Simulation summary

At the HSE06+D3 level, hexagonal copper(II) sulfide shows a net spin moment of 0.0 μB per atom.
At the r²SCAN level, V7Si (I4/mmm, tetragonal) shows a net spin moment of 0.0 μB per atom.